Relaxed structures from a DFT study of S on Te's site at the Te core of the 30° Shockley partial in ZnTe (F-43m)

They can include metastable forms and reference structures, such as a clean host or a free molecule. Learned potentials proposed many of the starting structures, and made any amorphous part.

The defect in the dipole's cell (STe287Zn288, charge +2), relaxed in r2SCAN:
576
Lattice="23.1802 -21.2111 1.0321 21.8721 21.2111 -1.1864 0 0 17.2967" pbc="T T T"
Zn 14.392 10.988 -0.459
Zn 29.394 11.086 -0.514
Te 29.408 13.72 -0.469
Te 16.902 6.549 -0.399
Zn 19.403 7.455 -0.354
Zn 26.922 7.534 -0.406
Te 19.406 10.111 -0.383
Te 26.912 10.172 -0.423
Zn 21.904 11.013 -0.374
Te 14.424 13.655 -0.447
Zn 16.938 14.53 -0.365
Zn 24.432 14.57 -0.376
Zn 24.503 3.98 -0.263
Te 24.445 6.622 -0.347
Te 21.935 13.665 -0.348
Te 24.498 17.218 -0.3
Zn 19.52 18.088 -0.26
Te 27.243 -0.447 -0.052
Zn 22.198 0.437 -0.054
Zn 29.675 0.511 -0.07
Te 19.719 -0.454 -0.012
Zn 14.488 0.319 0.047
Te 24.946 -3.971 0.13
Zn 19.889 -3.094 0.143
Te 17.406 -3.971 0.237
Zn 27.438 -3.097 0.153
Zn 17.484 -6.61 0.297
Te 32.591 -3.913 0.277
Te 14.988 -7.469 0.431
Zn 32.572 -6.607 0.365
Zn 12.468 -2.905 0.5
Zn 10.032 -6.61 0.615
Te 10.046 -3.976 0.701
Te 40.181 -4.022 0.746
Zn 35.131 -3.141 0.65
S 12.514 -0.634 0.692
Zn 5.127 -3.083 0.831
Zn 10.468 0.362 0.85
Te 35.368 -0.451 0.949
Te 42.84 -0.464 0.905
Te 5.303 -0.432 0.95
Zn 40.375 0.448 0.96
Zn 2.816 0.461 1.027
Te 40.556 3.092 1.18
Zn 5.506 3.991 1.237
Te 10.585 3.012 1.322
Zn 35.691 4.1 1.335
Te 35.674 6.711 1.412
Zn 8.086 7.503 1.413
Zn 33.176 0.735 1.542
Te 33.181 3.293 1.599
Zn 13.106 3.862 1.641
Te 13.125 6.535 1.644
Zn 30.65 7.591 1.617
Te 30.649 10.214 1.633
Te 28.188 6.656 1.75
Zn 15.634 7.43 1.745
Te 15.645 10.095 1.713
Zn 25.652 11.045 1.745
Zn 28.164 14.594 1.708
Zn 28.223 4.024 1.823
Te 20.683 6.595 1.818
Zn 23.174 7.495 1.811
Te 23.163 10.141 1.786
Zn 18.149 10.988 1.774
Te 18.183 13.647 1.796
Te 25.673 13.689 1.777
Zn 20.687 14.544 1.817
Te 18.249 3.048 1.871
Te 25.777 3.091 1.905
Zn 20.742 3.948 1.902
Te 20.751 17.196 1.892
Zn 23.257 18.107 1.87
Te 23.505 -0.452 2.105
Te 30.974 -0.436 2.119
Zn 18.426 0.409 2.14
Zn 25.968 0.454 2.087
Te 15.948 -0.48 2.238
Te 26.165 -18.1 2.262
Zn 21.187 -17.211 2.306
Te 21.182 -3.98 2.297
Te 28.74 -3.96 2.338
Zn 23.665 -3.096 2.275
Te 21.25 -14.568 2.391
Te 28.749 -14.566 2.371
Zn 23.752 -13.675 2.36
Te 23.776 -11.026 2.396
Zn 18.788 -10.146 2.447
Zn 26.278 -10.145 2.401
Te 18.758 -7.508 2.437
Te 26.274 -7.491 2.38
Zn 21.248 -6.625 2.379
Zn 28.777 -6.626 2.422
Zn 16.162 -3.105 2.421
Zn 31.25 -3.114 2.388
Zn 16.307 -13.653 2.483
Te 16.292 -11.024 2.526
Te 31.296 -11.044 2.473
Zn 33.808 -10.185 2.591
Te 33.83 -7.505 2.552
Zn 13.742 -6.596 2.621
Zn 11.277 -10.139 2.699
Zn 36.352 -6.673 2.741
Te 13.679 -3.957 2.651
Te 11.264 -7.51 2.757
Te 36.405 -4 2.815
Zn 8.838 -3.089 2.895
Zn 38.942 -3.133 2.91
Te 6.34 -3.976 2.982
Te 9.06 -0.442 3.021
Te 39.103 -0.468 3.106
Zn 6.567 0.458 3.126
Zn 36.672 0.504 3.134
Zn 44.101 0.452 3.072
Te 1.524 -0.447 3.162
Te 6.753 3.104 3.403
Zn 39.356 4.01 3.357
Te 36.85 3.126 3.469
Zn 9.293 3.942 3.459
Te 9.338 6.602 3.582
Zn 34.424 7.574 3.598
Te 11.88 10.119 3.741
Zn 31.885 4.13 3.781
Te 31.919 6.735 3.762
Zn 11.858 7.445 3.776
Zn 29.385 11.062 3.81
Te 14.432 2.97 3.902
Te 16.906 6.555 3.927
Zn 26.921 7.526 3.916
Te 19.405 10.112 3.941
Te 26.903 10.162 3.9
Zn 14.391 10.987 3.863
Zn 21.903 11.012 3.949
Te 14.423 13.654 3.876
Te 29.386 13.692 3.858
Zn 24.424 14.567 3.947
Te 29.487 3.127 3.991
Zn 16.947 3.896 4.004
Te 24.445 6.621 3.975
Zn 19.409 7.458 3.971
Te 21.928 13.663 3.975
Zn 16.936 14.529 3.957
Te 24.476 17.215 4.023
Te 22.04 3.077 4.075
Zn 24.512 3.981 4.057
Zn 19.516 18.089 4.061
Te 19.792 -0.467 4.27
Te 27.242 -0.447 4.271
Zn 22.254 0.44 4.251
Zn 29.674 0.509 4.254
Zn 24.918 -17.207 4.428
Te 22.409 -18.11 4.457
Te 24.991 -14.558 4.516
Zn 27.499 -13.675 4.53
Te 22.508 -7.5 4.543
Zn 25.003 -6.622 4.534
Te 17.465 -4.015 4.54
Te 24.946 -3.971 4.451
Zn 19.935 -3.107 4.46
Zn 27.438 -3.098 4.475
Zn 14.826 0.395 4.477
Te 17.521 -14.565 4.631
Zn 20.02 -13.676 4.562
Te 20.028 -11.034 4.602
Te 27.533 -11.019 4.567
Zn 30.045 -10.151 4.625
Zn 22.525 -10.148 4.56
Te 30.058 -7.481 4.6
Zn 17.514 -6.654 4.613
Te 32.59 -3.911 4.602
Zn 15.045 -10.182 4.705
Te 15.031 -7.556 4.716
Zn 32.57 -6.606 4.69
Te 12.536 -11.015 4.838
Zn 10.011 -6.675 4.944
Zn 12.502 -3.268 4.922
Te 10.002 -4.043 5.044
Zn 35.131 -3.141 4.974
Te 40.178 -4.022 5.068
Zn 5.098 -3.083 5.154
Te 42.837 -0.462 5.222
Te 35.37 -0.451 5.275
Te 5.233 -0.429 5.251
Zn 40.372 0.45 5.282
Zn 2.759 0.469 5.333
Zn 10.057 0.475 5.296
Te 40.552 3.094 5.505
Te 12.458 -0.645 5.598
Zn 5.488 4.002 5.562
Te 10.54 3.067 5.662
Zn 35.691 4.095 5.66
Te 35.674 6.705 5.738
Zn 8.083 7.497 5.74
Zn 33.176 0.731 5.868
Te 33.181 3.29 5.925
Zn 30.648 7.578 5.942
Zn 13.12 3.857 5.989
Te 13.117 6.531 5.968
Te 15.641 10.095 6.036
Te 30.644 10.198 5.957
Zn 28.146 14.575 6.035
Zn 28.224 4.02 6.148
Te 20.695 6.606 6.142
Te 28.186 6.651 6.074
Zn 15.63 7.43 6.07
Zn 23.184 7.499 6.135
Te 23.162 10.142 6.11
Zn 18.147 10.988 6.097
Zn 25.651 11.039 6.07
Te 18.179 13.646 6.12
Te 25.658 13.681 6.102
Zn 20.682 14.543 6.141
Te 18.291 3.06 6.191
Te 25.778 3.09 6.23
Zn 20.776 3.963 6.223
Te 20.741 17.196 6.216
Zn 23.243 18.11 6.196
Te 23.513 -0.449 6.437
Te 30.972 -0.436 6.445
Zn 18.637 0.441 6.444
Zn 25.975 0.454 6.415
Te 16.206 -0.52 6.544
Te 26.149 -18.096 6.586
Zn 21.183 -17.209 6.629
Te 21.197 -3.983 6.629
Zn 23.678 -3.094 6.603
Te 21.246 -14.565 6.716
Te 28.741 -14.559 6.693
Zn 23.748 -13.673 6.683
Te 23.772 -11.023 6.721
Zn 26.274 -10.144 6.725
Te 26.271 -7.488 6.706
Zn 21.256 -6.628 6.707
Zn 28.775 -6.624 6.747
Te 28.737 -3.958 6.664
Zn 16.255 -3.172 6.723
Zn 31.248 -3.114 6.712
Zn 16.31 -13.665 6.813
Te 31.295 -11.048 6.798
Zn 18.79 -10.156 6.776
Te 18.768 -7.517 6.772
Te 16.296 -11.039 6.861
Zn 33.806 -10.186 6.916
Te 33.829 -7.506 6.876
Zn 13.798 -6.814 6.925
Te 13.833 -4.199 6.949
Zn 11.274 -10.171 7.025
Te 11.27 -7.546 7.081
Zn 36.351 -6.673 7.065
Te 36.405 -4 7.139
Zn 8.783 -3.126 7.225
Zn 38.942 -3.132 7.235
Te 6.296 -3.996 7.304
Te 8.784 -0.464 7.381
Te 39.107 -0.468 7.431
Zn 44.086 0.453 7.397
Te 1.504 -0.444 7.488
Zn 6.353 0.497 7.471
Zn 36.675 0.504 7.461
Te 6.72 3.119 7.736
Zn 39.356 4.012 7.686
Te 36.85 3.126 7.796
Zn 9.276 3.951 7.823
Te 9.328 6.606 7.92
Zn 34.424 7.568 7.925
Zn 31.885 4.127 8.108
Te 31.919 6.731 8.089
Zn 11.856 7.441 8.106
Te 11.879 10.116 8.065
Zn 29.389 11.066 8.134
Te 14.497 3.01 8.209
Te 16.923 6.58 8.248
Zn 26.926 7.529 8.242
Te 26.907 10.165 8.224
Zn 14.389 10.987 8.188
Te 14.422 13.654 8.201
Te 29.394 13.697 8.177
Te 29.486 3.126 8.318
Zn 16.999 3.932 8.326
Te 24.45 6.625 8.301
Zn 19.424 7.473 8.296
Te 19.409 10.123 8.265
Zn 21.906 11.016 8.275
Te 21.924 13.665 8.3
Zn 16.936 14.529 8.283
Zn 24.418 14.564 8.274
Te 24.46 17.211 8.348
Te 22.051 3.082 8.405
Zn 24.52 3.985 8.384
Zn 19.515 18.09 8.39
Te 12.528 -0.664 8.508
Te 19.827 -0.461 8.638
Te 27.24 -0.446 8.604
Zn 14.963 0.428 8.648
Zn 22.284 0.447 8.599
Zn 29.673 0.508 8.582
Te 22.4 -18.109 8.781
Zn 24.906 -17.201 8.754
Te 24.987 -14.554 8.84
Te 24.946 -3.968 8.784
Zn 19.957 -3.105 8.793
Zn 27.438 -3.096 8.804
Zn 20.019 -13.675 8.892
Zn 27.495 -13.671 8.857
Te 20.026 -11.032 8.936
Te 27.532 -11.016 8.891
Zn 30.044 -10.15 8.949
Zn 22.523 -10.147 8.889
Te 22.507 -7.498 8.876
Te 30.058 -7.48 8.924
Zn 17.523 -6.658 8.947
Zn 25.002 -6.621 8.862
Te 17.49 -4.016 8.892
Te 32.589 -3.911 8.926
Te 17.519 -14.563 8.967
Zn 32.57 -6.605 9.014
Zn 15.056 -10.209 9.055
Te 15.053 -7.589 9.086
Zn 12.543 -3.306 9.058
Te 12.539 -11.023 9.168
Zn 10.02 -6.661 9.262
Te 10.026 -4.025 9.342
Zn 35.131 -3.141 9.299
Te 40.178 -4.022 9.394
Zn 5.076 -3.092 9.484
Zn 10.112 0.444 9.498
Te 35.371 -0.451 9.6
Te 42.842 -0.462 9.556
Te 5.156 -0.439 9.614
Zn 40.376 0.448 9.612
Zn 2.704 0.474 9.68
Te 40.553 3.093 9.833
Zn 5.472 4.011 9.901
Te 10.593 3.022 9.968
Zn 35.692 4.098 9.988
Te 35.675 6.709 10.068
Zn 8.078 7.505 10.076
Zn 33.177 0.733 10.196
Te 33.182 3.292 10.252
Zn 13.168 3.843 10.323
Te 13.125 6.524 10.286
Zn 30.651 7.586 10.267
Te 30.649 10.207 10.281
Te 28.189 6.654 10.401
Zn 15.633 7.434 10.394
Te 15.643 10.099 10.36
Te 23.165 10.145 10.435
Zn 18.148 10.991 10.424
Zn 25.654 11.043 10.395
Te 18.18 13.649 10.446
Te 25.665 13.685 10.423
Zn 28.154 14.583 10.354
Te 18.289 3.068 10.52
Zn 20.774 3.964 10.549
Zn 28.225 4.023 10.475
Te 20.698 6.608 10.466
Zn 23.186 7.501 10.461
Zn 20.684 14.545 10.469
Te 20.744 17.197 10.544
Zn 23.247 18.109 10.53
Te 25.778 3.093 10.559
Te 16.092 -0.477 10.849
Te 23.511 -0.447 10.79
Te 30.973 -0.435 10.771
Zn 18.546 0.434 10.764
Zn 25.974 0.456 10.752
Te 26.133 -18.093 10.913
Zn 23.675 -3.092 10.937
Zn 21.182 -17.209 10.958
Te 21.248 -14.565 11.044
Te 28.736 -14.553 11.022
Zn 23.75 -13.673 11.012
Te 23.773 -11.023 11.049
Te 26.272 -7.488 11.032
Zn 21.252 -6.622 11.041
Te 21.192 -3.976 10.975
Te 28.738 -3.958 10.99
Zn 16.206 -3.124 11.025
Zn 31.248 -3.113 11.037
Te 31.294 -11.042 11.123
Zn 18.788 -10.147 11.111
Zn 26.276 -10.144 11.052
Te 18.763 -7.507 11.116
Zn 28.776 -6.624 11.072
Zn 16.31 -13.658 11.152
Te 16.295 -11.031 11.219
Zn 33.807 -10.185 11.241
Te 33.829 -7.505 11.2
Zn 13.783 -6.696 11.233
Te 13.765 -4.076 11.229
Zn 11.278 -10.15 11.345
Te 11.276 -7.525 11.399
Zn 36.352 -6.674 11.39
Te 36.405 -4.001 11.464
Zn 8.802 -3.09 11.535
Te 6.314 -3.989 11.614
Zn 38.943 -3.133 11.561
Te 8.864 -0.446 11.648
Zn 44.089 0.451 11.74
Te 39.107 -0.469 11.758
Te 1.507 -0.447 11.849
Zn 6.426 0.476 11.759
Zn 36.677 0.504 11.786
Te 6.737 3.111 12.045
Zn 39.358 4.012 12.014
Te 36.852 3.126 12.122
Zn 9.298 3.922 12.128
Te 9.338 6.589 12.232
Zn 34.425 7.587 12.251
Zn 31.886 4.136 12.433
Te 31.922 6.741 12.414
Zn 11.86 7.438 12.423
Te 11.88 10.115 12.387
Te 14.492 3.019 12.545
Te 26.908 10.167 12.549
Zn 14.39 10.987 12.513
Zn 29.389 11.073 12.457
Te 14.423 13.654 12.526
Te 29.396 13.703 12.498
Te 12.418 -0.6 12.623
Te 29.488 3.13 12.644
Zn 16.979 3.937 12.649
Te 16.924 6.587 12.572
Te 24.447 6.622 12.627
Zn 19.423 7.476 12.619
Zn 26.923 7.53 12.567
Te 19.413 10.126 12.59
Zn 21.911 11.021 12.599
Te 21.934 13.67 12.625
Zn 16.937 14.529 12.609
Zn 24.431 14.571 12.599
Te 22.037 3.081 12.734
Zn 24.509 3.981 12.711
Te 24.487 17.218 12.672
Zn 19.518 18.088 12.718
Te 27.243 -0.445 12.933
Zn 22.218 0.442 12.929
Zn 29.676 0.511 12.909
Te 19.743 -0.449 12.976
Zn 14.763 0.39 12.994
Te 22.402 -18.111 13.109
Zn 24.908 -17.203 13.087
Te 24.946 -3.969 13.113
Zn 19.912 -3.09 13.121
Zn 27.438 -3.096 13.13
Te 24.989 -14.556 13.169
Zn 20.021 -13.673 13.219
Zn 27.497 -13.672 13.189
Te 27.534 -11.016 13.217
Zn 22.525 -10.145 13.215
Te 22.508 -7.497 13.204
Te 30.06 -7.48 13.248
Zn 25.003 -6.621 13.189
Te 17.433 -3.976 13.214
Te 32.591 -3.912 13.25
Te 17.522 -14.563 13.298
Te 20.029 -11.03 13.265
Zn 30.045 -10.15 13.277
Zn 17.492 -6.618 13.274
Zn 32.571 -6.606 13.339
Zn 15.034 -10.129 13.386
Te 15.004 -7.494 13.424
Zn 12.492 -3.079 13.383
Te 12.536 -11 13.494
Zn 10.018 -6.641 13.577
Te 10.026 -4.016 13.65
Zn 35.132 -3.141 13.623
Te 40.179 -4.023 13.72
Zn 5.112 -3.083 13.804
Zn 10.326 0.409 13.813
Te 35.37 -0.451 13.923
Te 42.841 -0.465 13.89
Te 5.257 -0.432 13.948
Zn 40.375 0.446 13.939
Zn 2.783 0.465 14.014
Te 40.556 3.089 14.157
Zn 5.5 3.998 14.219
Te 10.584 3.038 14.294
Zn 35.693 4.105 14.31
Te 35.675 6.717 14.39
Zn 8.091 7.492 14.391
Zn 33.18 0.738 14.518
Te 33.183 3.297 14.574
Zn 13.129 3.861 14.628
Te 13.125 6.539 14.611
Zn 30.65 7.596 14.591
Te 30.651 10.219 14.606
Te 28.189 6.658 14.725
Zn 15.633 7.435 14.719
Te 15.646 10.1 14.686
Zn 18.15 10.991 14.749
Zn 25.656 11.047 14.719
Te 25.676 13.69 14.749
Zn 28.167 14.595 14.678
Te 18.26 3.063 14.846
Zn 28.221 4.025 14.799
Te 20.689 6.602 14.791
Zn 23.179 7.498 14.786
Te 23.166 10.144 14.759
Te 18.184 13.65 14.77
Zn 20.689 14.546 14.793
Te 25.774 3.092 14.883
Zn 20.75 3.955 14.878
Te 20.756 17.198 14.868
Zn 23.264 18.108 14.851
Te 23.489 -0.448 15.104
Te 30.978 -0.434 15.095
Zn 18.426 0.426 15.117
Zn 25.957 0.455 15.071
Te 26.157 -18.097 15.235
Te 15.944 -0.458 15.22
Zn 21.186 -17.212 15.284
Te 28.747 -14.562 15.345
Zn 23.752 -13.675 15.338
Te 21.171 -3.972 15.291
Te 28.742 -3.958 15.314
Zn 23.658 -3.092 15.257
Te 21.251 -14.568 15.367
Te 31.298 -11.051 15.445
Te 23.777 -11.026 15.372
Zn 18.782 -10.133 15.43
Zn 26.278 -10.145 15.377
Te 18.749 -7.492 15.431
Te 26.275 -7.49 15.355
Zn 21.241 -6.617 15.361
Zn 28.778 -6.624 15.396
Zn 16.146 -3.091 15.361
Zn 31.251 -3.113 15.361
Zn 16.305 -13.636 15.47
Te 16.285 -11.005 15.53
Te 33.83 -7.508 15.524
Zn 33.809 -10.188 15.563
Zn 13.733 -6.559 15.584
Te 13.665 -3.919 15.595
Zn 11.277 -10.126 15.672
Te 11.264 -7.497 15.727
Zn 36.351 -6.674 15.714
Te 36.404 -4.001 15.788
Zn 8.841 -3.087 15.849
Te 6.343 -3.977 15.942
Zn 38.942 -3.134 15.885
Te 9.065 -0.449 15.983
Te 39.102 -0.47 16.082
Zn 44.11 0.45 16.059
Zn 6.588 0.458 16.093
Zn 36.673 0.505 16.108
Te 1.535 -0.447 16.164
Zn 39.357 4.011 16.332
Te 6.765 3.105 16.37
Te 36.851 3.127 16.443
Zn 9.314 3.933 16.451
Te 9.344 6.597 16.562
Zn 34.425 7.591 16.572
Te 31.922 6.743 16.736
Zn 11.864 7.445 16.749
Te 11.882 10.12 16.714
Zn 31.886 4.138 16.755
Te 14.418 2.962 16.861
Te 29.488 3.131 16.965
Zn 16.924 3.884 16.974
Te 22.029 3.077 17.056
Te 22.413 -18.112 17.431
Zn 24.921 -17.209 17.406
Te 24.994 -14.56 17.491
Zn 20.021 -13.674 17.537
Zn 27.503 -13.677 17.508
Te 27.536 -11.021 17.54
Zn 22.526 -10.147 17.534
Te 22.508 -7.499 17.517
Zn 25.003 -6.622 17.508
Te 17.523 -14.564 17.607
Te 20.03 -11.031 17.576
Zn 30.047 -10.152 17.596
Te 30.06 -7.482 17.571
Zn 15.026 -10.108 17.697
Te 12.535 -10.996 17.814
